Simulation summary

formula; symmetry; method; result
Cl9 K1 Tl3 V2; No. 12; r2SCAN+U+rVV10; distance to the next valence band of its spin 0.44 eV
calcium manganese oxide (CaMnO3); No. 148; r2SCAN+U; distance to the next valence band of its spin 0.23 eV
F9 Rb3 V1 Zn2; No. 164; r2SCAN+U; distance to the next valence band of its spin 0.00 eV
Li1 Ni1 O4 Pt1; No. 74; r2SCAN+U; distance to the next valence band of its spin 0.05 eV
Cu1 Mg2 O6 W1; No. 14; r2SCAN meta-GGA; distance to the next valence band of its spin 0.00 eV
O6 Pm1 Pu1 Rb2; No. 225; r2SCAN meta-GGA; distance to the next valence band of its spin 0.00 eV
Co2 Fe3 O24 P6 W1; No. 146; r2SCAN+U; "distance to the next valence band of its spin 0.90 eV; distance to the valence top of the other spin 0.83 eV"
Ba3 Nb2 O9 V1; No. 164; r2SCAN+U; distance to the next valence band of its spin 0.09 eV
KUS3; Pm-3m; r2SCAN+rVV10; distance to the next valence band of its spin 0.00 eV
Ag1 F6 K1 Li1; No. 5; r2SCAN meta-GGA; "distance to the next valence band of its spin 1.10 eV; distance to the valence top of the other spin 0.98 eV"
Rb3LiPu2O9; P-3m1; r2SCAN meta-GGA; distance to the next valence band of its spin 0.00 eV
europium tantalate (EuTaO4); No. 13; r2SCAN meta-GGA; distance to the next valence band of its spin 0.01 eV
O5 Pb2 Re1; No. 13; r2SCAN meta-GGA; distance to the next valence band of its spin 0.00 eV
Rb3Tm2PuS6; C2/m; r2SCAN+rVV10; "distance to the next valence band of its spin 0.00 eV; distance to the valence top of the other spin 1.42 eV"
Al1 Mg14 Ni1 O16; No. 47; r2SCAN+U; distance to the next valence band of its spin 0.83 eV
Ba1 Mn1 Se3 Sr1; No. 62; r2SCAN+rVV10; distance to the next valence band of its spin 0.00 eV